Calculated properties

SrIn2N2 (space group R-3m) was studied in phonons at Γ and the response to a field (r2SCAN), where its static permittivity, as AMSET was given it equals 17.8 and its polar phonon's effective energy equals 60 meV.